Calculated properties

Task: estimate the HSE06-D3(BJ)//r2SCAN+rVV10 result for the reaction AlCl3(py)2* + 3 H* (on O) → Al vacancy holding 3 H + AlCl3(py)2(g) (py = pyridine) at a top Al atom (originally bonded to 3 O) on clean surface of amorphous Al₂O₃ (simulation cell with a 1.11 nm² cross-section parallel to the surface) (remark: not checked against measurements; a state may be metastable; crowded by its periodic images; one patch of a glass that a learned potential made).
Answer: desorption energy of the etching product 2.56 eV